Ni3Pt4Sb (I4/mmm) / DFT-r2SCAN / absorptive part ε_2 of the interband dielectric function averaged from 800 to 2500 nm 48
HfTiV4 (F-43m) / DFT-r2SCAN / absorptive part ε_2 of the interband dielectric function averaged from 800 to 2500 nm 44
La4Sn2O (I4/mmm) / DFT-r2SCAN / absorptive part ε_2 of the interband dielectric function averaged from 800 to 2500 nm 20
Bi5HfLa3 (P63/mcm, No. 193) / r2SCAN+rVV10 / absorptive part ε_2 of the interband dielectric function averaged from 800 to 2500 nm 21
Pd2Ca3P4 (C2/m, No. 12) / DFT-r2SCAN / absorptive part ε_2 of the interband dielectric function averaged from 800 to 2500 nm 8.0
GaNi4P (Pmc21, No. 26) / DFT-r2SCAN / absorptive part ε_2 of the interband dielectric function averaged from 800 to 2500 nm 37
SnZnPd6Ba2 (C2/m, No. 12) / DFT-r2SCAN / absorptive part ε_2 of the interband dielectric function averaged from 800 to 2500 nm 23
Sn2GaFe3 (P6/mmm, No. 191) / DFT-r2SCAN / absorptive part ε_2 of the interband dielectric function averaged from 800 to 2500 nm 27
ZnRu2Sc8 (Imm2, No. 44) / DFT-r2SCAN / absorptive part ε_2 of the interband dielectric function averaged from 800 to 2500 nm 29
Ca4Hg3Sb (I4/mmm) / DFT-r2SCAN / absorptive part ε_2 of the interband dielectric function averaged from 800 to 2500 nm 31
Ti3Co4In (R-3m) / DFT-r2SCAN / absorptive part ε_2 of the interband dielectric function averaged from 800 to 2500 nm 20
GaMoMn2 (P4/mmm, No. 123) / DFT-r2SCAN / absorptive part ε_2 of the interband dielectric function averaged from 800 to 2500 nm 27
RhNi5Cr2 (Immm, No. 71) / DFT-r2SCAN / absorptive part ε_2 of the interband dielectric function averaged from 800 to 2500 nm 51
HfGa2-type Al2Ti / DFT-r2SCAN / absorptive part ε_2 of the interband dielectric function averaged from 800 to 2500 nm 40
In3IrSc4 (P4/mmm, No. 123) / DFT-r2SCAN / absorptive part ε_2 of the interband dielectric function averaged from 800 to 2500 nm 28
Pt2RuLa3 (P4/mmm, No. 123) / DFT-r2SCAN / absorptive part ε_2 of the interband dielectric function averaged from 800 to 2500 nm 31